{"formula": "magnesium dimolybdate", "sg": "P21/c", "xc": "a calculation of effective masses (r²SCAN on HSE06's structure, without spin-orbit coupling)", "energy separation between the CBM and the opposite-spin conduction band edge [eV]": 0.00, "energy separation to the next conduction band at the CBM [eV]": 0.08, "closest approach in energy of the top valence band to the next lower band around the VBM [eV]": 0.00, "mh* along the lightest direction [mₑ]": 7.30, "absolute VBM offset between spin channels [eV]": 0.00, "splitting between the top two valence bands at the VBM [eV]": 0.05}